Simulation summary

HSE06+D3 run on S [C2/c], +0.75% biaxial strain in the (100) plane finished: mean electron effective mass = 1.05 electron masses
optPBE-vdW run on rhombohedral Bi2S2Te [#160] finished: mean electron effective mass = 0.21 electron masses
SG4 run on monoclinic C4I2F6Te [#15] finished: mean electron effective mass = 2.64 electron masses
GGA-PBEsol run on trigonal Cd4HgZnTe6 [#156] (remark: doubtful: the gap is so narrow that the bands may be inverted) finished: mean electron effective mass = 0.03 electron masses
r²SCAN run on C6H16I2N2Pd [C2/c], at 3 GPa finished: mean electron effective mass = 1.03 electron masses
rVV10 run on monoclinic C6H4BClF3AsO2 [#15] finished: mean electron effective mass = 3.31 electron masses
TASK run on trigonal Ga2Al4P5As [#156] finished: mean electron effective mass = 0.34 electron masses
DFT-LDA run on monoclinic C10H6O6 [#15] finished: mean electron effective mass = 3.65 electron masses
GGA-PBEsol run on rhombohedral CaZnC2O6 [#148] finished: mean electron effective mass = 1.02 electron masses
rVV10 run on C6Cl4S4 [P21/c], +2.4% uniaxial strain along [001] finished: mean electron effective mass = 1.42 electron masses
TASK run on C6H4BBrO2 [C2/c], -2.25% biaxial strain in the (001) plane, other dimensions held finished: mean electron effective mass = 2.16 electron masses
r²SCAN run on tetragonal Na2TlCl5 [#107] finished: mean electron effective mass = 0.64 electron masses
r²SCAN+SOC run on fergusonite LuNbO4 [#15], -2% uniaxial strain along [010] (remark: doubtful) finished: mean electron effective mass = 1.83 electron masses
BEEF-vdW run on LiNbO3-type ZnSnO3 [#161], +1.5% biaxial strain in the (11-20) plane finished: mean electron effective mass = 0.16 electron masses
rVV10 run on monoclinic C3H3BrN2O3 [#11] finished: mean electron effective mass = 4.11 electron masses
rVV10 run on C12H8AgN5O3 [C2], at 1.5 GPa finished: mean electron effective mass = 2.15 electron masses